| crystal | symmetry | case | method | result | expt. |
|---|---|---|---|---|---|
| rhombohedral ordered Cr₂S₁.₅Se₁.₅ | R3 | -0.8% uniaxial strain along [0001] | DFT (PBE) | maximum local spin moment 3.168 Bohr magnetons | - |
| MnBi2S4 | - | sheet, -0.5% biaxial strain in its plane | DFT (PBEsol) | maximum local spin moment 4.250 Bohr magnetons; strain energy 0.501 meV/atom; average in-plane stress (tensile positive) -0.674 N/m | - |
| TiCl₃ | - | ultrathin sheet | DFT (r2SCAN) | maximum local spin moment 0.813 Bohr magnetons | - |
| AgCoAs2O7 | P21 | - | PBE+U | maximum local spin moment 2.690 Bohr magnetons | - |
| Ruddlesden–Popper FeSr₂O₃F | - | spins ferromagnetic | DFT (r2SCAN) | maximum local spin moment 3.896 Bohr magnetons | - |
| CrF3 | R-3c | +3.6% biaxial strain in the (0001) plane | DFT (r2SCAN) | maximum local spin moment 2.859 Bohr magnetons; strain energy 3.150 meV/atom; ⟨σ∥⟩ (tension positive) 1.723 GPa | unstrained CrF3 (rhombohedral VF3 type, R-3c): ordered moment 3 μB (for Cr, neutron diffraction) |
| tetragonal CoNd₂O₄ | I4/mmm | - | DFT (PBE) | maximum local spin moment 2.978 Bohr magnetons | - |
| orthorhombic Cr₄MoBa₅O₁₅ | Amm2 | - | PBE+U | maximum local spin moment 2.790 Bohr magnetons | - |
| LaNdO3 | P3m1 | -1.6% biaxial strain in the (0001) plane | DFT (LDA) | maximum local spin moment 2.798 Bohr magnetons; strain energy 6.563 meV/atom; ⟨σ∥⟩ (tension positive) -4.382 GPa | - |
| triclinic VCuCa₂F₁₀ | P-1 | - | PBE+U | maximum local spin moment 0.980 Bohr magnetons | - |
| monoclinic VTiRb₆O₇ | Pc | - | PBE+U | maximum local spin moment 0.950 Bohr magnetons | - |
| V6O7F5 | C2 | - | hybrid DFT (HSE06) | maximum local spin moment 1.527 Bohr magnetons | - |
| monoclinic NbMn₃Ag₂O₈ | C2/m | - | PBE+U | maximum local spin moment 3.990 Bohr magnetons | - |
| monoclinic MnCdTe₂ | Cm | - | mBJ | maximum local spin moment 4.149 Bohr magnetons | - |
| CrVCl₆ | - | ultrathin sheet, +0.5% uniaxial strain in its plane, at right angles to a shortest lattice vector | DFT (r2SCAN) | maximum local spin moment 2.951 Bohr magnetons | - |
| tetragonal Fe₂MgO₄ | I4₁/amd | - | DFT (PBE) | maximum local spin moment 3.816 Bohr magnetons | Fe2MgO4 (spinel, Fd-3m): ordered moment 3.89 μB (for Fe, Fe3+ on tetrahedral A site, 14 mol% Mg on A sites, neutron diffraction) |